Computed values

When the reaction [C6H5O3P]H* + HfCl4 → [C6H5O3P]HfCl3* + HCl at a full inhibitor layer of phenylphosphonic acid (bound by PhPO3H2 + OH* → PC6H5O3* + H* + H2O; 3.3 per nm²), less one molecule per cell, on amorphous HfO2 with 6.7 OH per nm² (1.19 nm² cell) is calculated with r2SCAN+rVV10 (remark: one patch of a glass that a learned potential made), the reacting H-Cl distance at the transition state is 1.43 Å, the reacting Hf-O distance at the transition state is 2.22 Å, the reacting O-H distance at the transition state is 1.41 Å and the reacting Hf-Cl distance at the transition state is 2.77 Å. When the reaction [C6H5O3P]H* + MoO2Cl2 → [C6H5O3P]MoO2Cl* + HCl at a full inhibitor layer of phenylphosphonic acid (bound by PhPO3H2 + OH* → PC6H6O3* + H2O; 3.4 per nm²) on amorphous SiO2 with 4.1 OH/nm² (1.45 nm² cell) is calculated with r2SCAN+rVV10 (remark: one patch of a glass that a learned potential made; the slab has a lower form), the reacting H-Cl distance at the transition state is 3.74 Å, the reacting Mo-O distance at the transition state is 3.14 Å, the reacting O-H distance at the transition state is 1.02 Å and the reacting Mo-Cl distance at the transition state is 2.36 Å. We ran r2SCAN+rVV10 on the reaction O-H* + MoCl5 → O-MoCl4* + HCl at a full inhibitor layer of phenylphosphonic acid (bound by PhPO3H2 + OH* → PC6H6O3* + H2O; 3.6 per nm²), less one molecule per cell, on amorphous Al2O3 with 7.2 OH/nm² (1.11 nm² cell) (remark: one patch of a glass that a learned potential made; the slab has a lower form) and found that its reacting H-Cl distance at the transition state is 1.57 Å, its reacting Mo-O distance at the transition state is 2.19 Å, its reacting O-H distance at the transition state is 1.18 Å and its reacting Mo-Cl distance at the transition state is 2.83 Å. When the reaction [C4H9O3P]H* + MoO2Cl2 → [C4H9O3P]MoO2Cl* + HCl at a full inhibitor layer of butylphosphonic acid (bound by BuPO3H2 + OH* → PC4H10O3* + H2O; 1.4 per nm²) on a-WO3 surface (4.1 OH nm⁻²) representing the native oxide of tungsten (1.46 nm² cell) is calculated with r2SCAN+rVV10 (remark: one patch of a glass that a learned potential made), the reacting H-Cl distance at the transition state is 1.44 Å, the reacting Mo-O distance at the transition state is 2.36 Å, the reacting O-H distance at the transition state is 1.36 Å and the reacting Mo-Cl distance at the transition state is 2.67 Å. When the reaction O-H* + MoCl5 → O-MoCl4* + HCl at a full inhibitor layer of ethanol (bound by EtOH + OH* → C2H5O* + H2O; 4.5 per nm²), less one molecule per cell, on hydroxylated monoclinic ZrO2(-111), with 4.5 bridging OH per nm² (1.33 nm² cell) is calculated with r2SCAN+rVV10, the reacting H-Cl distance at the transition state is 1.99 Å, the reacting Mo-O distance at the transition state is 1.85 Å, the reacting O-H distance at the transition state is 1.02 Å and the reacting Mo-Cl distance at the transition state is 3.13 Å.